Simulation summary

o-hafnium dioxide (Pca21), indium on the hafnium site (In_Hf), in its lowest form at each charge
functional: DFT-HSE06
remark: not checked against measurements
P_min (q = -1, EF at VBM), lowest principal value of the elastic dipole tensor Pij (P > 0 for expansion): 3.0 eV
middle of the three eigenvalues of the elastic dipole P, charge state q = -1, Fermi level pinned at the VBM, P > 0 for expansion: 6.5 eV
maximum eigenvalue of the elastic dipole tensor Pij for q = -1 and EF = E_VBM (positive = expansive): 6.7 eV

4H-SiC (P63mc), interstitial N next to interstitial O, in its lowest form at each charge
functional: DFT-r2SCAN
remark: not checked against measurements
P_min (q = +1, EF at VBM), lowest principal value of the elastic dipole tensor Pij (P > 0 for expansion): 10.2 eV
middle of the three eigenvalues of the elastic dipole P, charge state q = +1, Fermi level pinned at the VBM, P > 0 for expansion: 15.5 eV
maximum eigenvalue of the elastic dipole tensor Pij for q = +1 and EF = E_VBM (positive = expansive): 50.3 eV